Calculated properties

| Compound | Symmetry | Method | net magnetization [μB/atom] |
|---|---|---|---|
| LiCu2 | P-3m1 | optB86b-vdW | 0.0 |